{"formula": "indium monosulfide", "sg": "P6₃/mmc, no. 194", "case": "free-standing 2D crystal, 2 layers", "xc": "HSE06@PBE", "conduction band minimum below the vacuum level [eV]": 4.41}
{"formula": "In₃PSb₂(010) surface", "sg": "Imm2, no. 44", "case": "20.1 Å film", "xc": "PBE", "ionization potential [eV]": 4.54}